InGa3N4 (R3m) by r²SCAN => a 3.269 Å, c-axis lattice parameter 32.28 Å, theoretical density 6.336 g/cm³, mean NN distance 1.963 Å, minimum distance from In to its nearest neighbors 2.086 Å, longest center-to-vertex distance in the In coordination polyhedron 2.173 Å
K2SiAsP (No. 46), uniaxial strain ε = -2.4% along [001] by r2SCAN50 => theoretical smallest direct gap 4.556 eV
Fe5Co2Pt2Ni (P4mm), +2.4% biaxial strain in the (100) plane, other dimensions held by SevenNet-l3i5 (machine-learned potential) => energy difference ΔE with respect to the unstrained lattice 9.674 meV per atom, mean biaxial stress (tension positive) 5.280 GPa
TiNb2PtCu6 (No. 99) by r²SCAN => average DOS within approximately ±0.2 eV of the Fermi level 0.788 states/eV per atom
PuGe3 (Pm-3m) by HISS (remark: not the ground state) => cell volume per atom 19.2 A^3/atom
NiCO5 (No. 1), up-down-up-down spin configuration by rVV10 => magnetic moment 0.00 μB/atom
Au4Mg3 (Immm), on the lattice of Au4Ag3 by GGA-PBEsol => average DOS within approximately ±0.2 eV of the Fermi level 0.272 states/eV per atom
Ru2CoPtNi2 (No. 99) by PET-OMat-S (machine-learned potential) => E_form 0.08 eV/atom